## α-cristobalite SiO2(101) with a single-silanol density of 4.9 nm⁻², band of the antisymmetric Hf-Cl stretch of Cl bonded to Hf (one mode per cell) at the reacting site after the step Y-O-H* + HfCl4 → Y-O-HfCl3* + HCl (earlier: YCp3 binds at O-H and loses Cp as CpH, then H2O replaces the grafted group's Cp with OH, releasing CpH (twice)), slab model with a cell area of 1.6 nm²
r2SCAN+rVV10 results
remark: not checked against measurements; one OH had gained or lost an atom beforehand, which the equation doesn't show; the product may have lower forms; less sure, as it couples to atoms that were held
infrared band strength per cell for out-of-plane polarisation: 10 km/mol